DFT results

orthorhombic scandium manganese germanide (ScMnGe) in Pnma / AM05 / magnetic moment 0.00 μ_B/atom